silanol-terminated SiO<sub>2</sub>(101) in the α-cristobalite structure, α<sub>OH</sub> = 4.9 OH/nm² (single silanols only), reaction Hf-O-H* + AlMe3 → Hf-O-AlMe2* + CH4 (next cycle's ligand exchange; following O-H* + HfCl4 → O-HfCl3* + HCl and then O-HfCl3* + H2O → O-HfCl2(OH)* + HCl and then O-HfCl2(OH)* + H2O → O-HfCl(OH)2* + HCl and then O-HfCl(OH)2* + H2O → O-Hf(OH)3* + HCl; the grafted Hf is bonded to one O and one OH of the surface), lateral cell area of 1.63 nm²
functional: HSE06-D3(BJ)//r2SCAN+rVV10
remark: not checked against measurements
adsorption energy prior to reaction, negative for binding: -1.52 eV
net reaction energy including product desorption, from separated reactants to separated products: -2.19 eV
reaction energy ΔE, separated reactants → separated products, at the most favorable site found: -2.47 eV
energy of the adsorbed products relative to the separated reactants, before desorption: -2.32 eV
ΔE<sub>des</sub> of the gaseous product: 0.13 eV

Si(100)-(2×1), with one Cl on each dimer atom, etch step (*Si)2(*SiCl)Si• + SF6(g) → (*Si)2(*SiCl)SiF + SF5(g) (the dangling bond taking F from SF6), 1.18 nm² cell
functional: r2SCAN+rVV10
remark: not checked against measurements
pre-reaction adsorption energy (negative = favorable): -0.23 eV
reaction energy ΔE<sub>r</sub> (free reactants → free products): -1.47 eV
reaction energy before product desorption (relative to isolated reactants): -1.76 eV
E<sub>des</sub> of the gaseous product: 0.29 eV

a-Si<sub>3</sub>N<sub>4</sub> (NH<sub>2</sub> areal density = 4.3 nm⁻², NH areal density = 4.3 nm⁻²), etch step (*N)3SiF + HF(g) → (*N)2SiF2 + *NH (HF breaking the Si-N back bond), site: Si, initial bonds: F 1.61 Å, N 1.74 Å, N 1.74 Å, N 1.75 Å, bond broken: 1.75 Å, cell area: 1.16 nm²
functional: HSE06-D3(BJ)//r2SCAN+rVV10
remark: not checked against measurements; one patch of a glass that a learned potential made; one site of one small amorphous model; the surface is metastable, as it has a lower form
pre-reaction adsorption energy (negative = favorable): -0.61 eV
energy of reaction from isolated reactants to product at the most favorable site sampled: -1.06 eV

Si(001)-(2×1):H, reaction AsH3(g) + H* → AsH2* + H2(g) (exchange with a surface group; the two bonds swap partners) at a surface Ge atom next to Ge, lateral cell area of 2.36 nm²
functional: r2SCAN+rVV10
remark: not checked against measurements
adsorption energy prior to reaction, negative for binding: -0.18 eV
net reaction energy including product desorption, from separated reactants to separated products: -0.50 eV
energy of the adsorbed products relative to the separated reactants, before desorption: -0.51 eV
ΔE<sub>des</sub> of the gaseous product: 0.02 eV

Al<sub>0.5</sub>Ga<sub>0.5</sub>As(110) clean surface, reaction AsH3(g) → AsH2* + H* (dissociative adsorption; AsH2 goes to the Ga atom and H to the As atom) at two bonded surface atoms (bare Ga and bare As), lateral cell area of 1.36 nm²
functional: ωB97M-V//r2SCAN+rVV10
remark: not checked against measurements; one random arrangement of the alloy
adsorption energy prior to reaction, negative for binding: -0.68 eV
product energy referenced to the separated reactants: -0.71 eV

clean Si(001)-2×1 with one C atom at the nearest top-layer site of the same type, not bonded to the site, reaction PH3(g) → PH2* + H* (dissociative adsorption) at the two atoms of one dimer (bare Si and bare Si), lateral cell area of 2.36 nm²
functional: rev-vdW-DF2//r2SCAN+rVV10
remark: not checked against measurements
adsorption energy prior to reaction, negative for binding: -1.11 eV
product energy referenced to the separated reactants: -2.16 eV

a-HfO<sub>2</sub> with an areal fluorine density of 6.7×10¹⁴ cm⁻², ligand transfer F* + Zn(C2H5)2 → C2H5* + ZnF(C2H5), which hands C2H5 to a top Hf atom (originally bonded to 5 F and 1 O), A = 1.19 nm² per surface cell
functional: rev-vdW-DF2//r2SCAN+rVV10
remark: not checked against measurements; one patch of a glass that a learned potential made; the surface is metastable, as it has a lower form
pre-reaction adsorption energy, negative for a bound state: -0.79 eV
reaction energy ΔE = E(separated products) − E(separated reactants): 1.02 eV
ΔE from separated reactants to adsorbed products, prior to desorption: 0.12 eV
energy change on desorption of the gaseous product: 0.90 eV

fluorinated α-Al<sub>2</sub>O<sub>3</sub>(0001) with 15.3 F/nm², ligand transfer F* + Sn(acac)2 → acac* + SnF(acac), which hands acac to a top Al atom (originally bonded to 3 O and 3 F), A = 1.37 nm² per surface cell
functional: r2SCAN+rVV10
remark: not checked against measurements
pre-reaction adsorption energy, negative for a bound state: -0.65 eV
reaction energy ΔE = E(separated products) − E(separated reactants): 1.41 eV